DFT results

GeSb<sub>2</sub>Se<sub>4</sub> (I-4m2, No. 119) by LDA → enthalpy of formation -0.17 eV/atom
beta-Ge3N4 (P63/m) by PBE0@PBE → theoretical energy band gap 4.46 eV
KCoNiIn<sub>9</sub> (P-6m2, No. 187), -2.4% biaxial strain in the (10-10) plane by PBE → average volume per atom 24.0 Å^3/atom
ordered Mg<sub>0.5</sub>Zn<sub>0.5</sub>O (R-3m, No. 166) by PBE → G<sub>H</sub> 74.73 GPa, E<sub>VRH</sub> 193.5 GPa, energy relative to the Pmn21 phase 45.42 meV/atom
NiWNb<sub>2</sub>Mo<sub>4</sub> (P4/mmm, No. 123), +1.5% biaxial strain in the (001) plane by PBEsol (remark: doubtful: it includes the strain energy of another functional's geometry) → energy relative to the unstrained structure 18.64 meV/atom
WSeTe, sheet by PBEsol (remark: doubtful) → conduction band minimum below the vacuum level 3.19 eV
AuBNCl (P3m1, No. 156) by AM05 (remark: doubtful) → density of electronic states g(E) within roughly 0.2 eV on either side of the Fermi level 0.322 states/eV per atom
Mn2FeCo (Pmmm) by r2SCAN → density of electronic states g(E) within roughly 0.2 eV on either side of the Fermi level 0.494 states/eV per atom, average v<sub>F</sub> 2.891 10⁵ m/s, spin polarisation near the Fermi level 62.63 %, maximum local spin moment 2.829 μB
Mg5Zn2O7 (C2/m), +1.5% uniaxial strain along [010] by r2SCAN → longest O bond length in the first coordination shell 2.143 Å, mean transverse normal strain -0.404 %
Sn<sub>2</sub>SSe<sub>2</sub>Te (P3m1, No. 156), at 8 GPa by r²SCAN+D3(BJ)-ATM+SOC → theoretical energy band gap 0.00 eV
Ga<sub>2</sub>AlP<sub>3</sub> (I-4m2, No. 119) by GFN1-xTB (tight binding) → compression modulus 69 GPa
Ta<sub>5</sub>W<sub>2</sub>C<sub>7</sub> (R-3m, No. 166) by PBE (remark: without LO-TO splitting) → highest optical phonon frequency at Γ 671 cm⁻¹
MoWS<sub>2</sub>Te<sub>2</sub> (P-6m2, No. 187) by MACE-MPA-0+D3(BJ) (machine-learned potential) (remark: without LO-TO splitting) → highest optical phonon frequency at Γ 404 cm⁻¹
Sc2Ga3BN6 (Cm) by PBE → ⟨d⟩ from the Ga site to its 4 NNs 1.986 Å
Pt<sub>2</sub>Ni<sub>2</sub>GeSi<sub>3</sub> (Pm, No. 6) by PET-OMat-S (machine-learned potential) → average volume per atom 14.2 Å^3/atom
PbS, atomically thin sheet by PBE → effective mass of electrons 0.16 m₀